## tetragonal Pb₃SnSe₄ (P4/mmm)
HISS results
calculated bandgap: 0.31 eV

## trigonal CaAl₂C₂ (P3̄m1)
HSE results
calculated bandgap: 1.61 eV